Simulation summary

Task: estimate the BLYP result for TaVC2 (11-20) (R-3m) (6.2 Å thick).
Answer: calculated energy gap 0.0 eV

Q: What does GW (G0W0@PBEsol) give for zinc blende ZnS?
A: The calculated energy gap is 2.9 eV.
In experiments on it, the band gap is 3.7 eV (zincblende, 300 K).

Task: estimate the PBE result for L10 CuNi (P4/mmm).
Answer: calculated energy gap 0.0 eV

Q: What does PBEsol give for Sc3YAl2N6 (C2)?
A: The calculated energy gap is 0.8 eV.